Calculated properties

When Pb4SSe2Te (space group P2/m) (at 1.5 GPa) is calculated with HSE, the theoretical VBM–CBM gap is 0.56 eV. When double perovskite barium manganese tungstate is calculated with HSE (remark: not the ground state), the theoretical VBM–CBM gap is 2.02 eV.